First-principles data

Task: estimate the transition-state theory on r2SCAN+rVV10 (no better than guessing on published processes) result for the initial uptake of RuO4 after the inhibitor (dimethylamino)trimethylsilane (100 Pa; a layer with a one-molecule gap in each cell wherever it stays, which leaves SiOCH with none) on bare Cu(111) surface versus a methylated amorphous SiO₂ surface used to model SiOCH, with 2.8 Si-CH₃ and 1.4 OH per nm² (10 Pa precursor partial pressure) (remark: this method missed its lab check on sticking probabilities; first steps on ideal surfaces, not a film's selectivity; one patch of a glass that a learned potential made; the slab may have a lower form; this approach missed its lab check on selectivity; uptake on Cu(111) may be too high; uptake on SiOCH may be too low).
Answer: log10 of the relative uptake rate on Cu(111) versus SiOCH at 150 °C 13.2, log10 of the relative uptake rate on Cu(111) versus SiOCH at 250 °C 11.5 and log10 of the relative uptake rate on Cu(111) versus SiOCH at 350 °C 10.2